Computed values

Task: estimate the B2GP-PLYP-D3(BJ)//ωB97X-D3(BJ) result for gaseous YCp2⁻ (singlet, anion of: bis(cyclopentadienyl)yttrium).
Answer: S–T gap E_triplet − E_singlet (without ZPVE) 0.12 eV

Task: estimate the r2SCAN-D4//ωB97X-D3(BJ) result for gaseous ReOCl2⁻ (singlet, anion of: dichlorooxorhenium).
Answer: S–T gap E_triplet − E_singlet (without ZPVE) 0.06 eV

Q: What does PBE0-D3(BJ)//ωB97X-D3(BJ) give for gaseous CBrI (name: bromoiodomethylene)?
A: The S–T gap E_triplet − E_singlet (without ZPVE) is 0.33 eV.

Task: estimate the ωB97M-V//ωB97X-D3(BJ) result for gaseous Ta(NtBu)H (name: (tert-butylimido)hydridotantalum) (remark: a ground state's spin is unsure; spin-contaminated; lacks the spin-orbit correction).
Answer: S–T gap E_triplet − E_singlet (without ZPVE) 0.06 eV